Calculated properties

Crystal; Case; Theory; Average transverse effective charge Z*T of Sr [e]; Average transverse effective charge Z*T of Hf [e]; Average transverse effective charge Z*T of Zr [e]; Average transverse effective charge Z*T of W [e]; Average transverse effective charge Z*T of O [e]
Hf0.5Zr0.5O2, tetragonal, S.G. P42/nmc, cation sites 3.12% Sr and 3.12% W; stress-free, one quasi-random Hf15Zr15SrWO64 cell; r²SCAN+rVV10; 2.57; 5.33; 5.39; 6.17; -2.65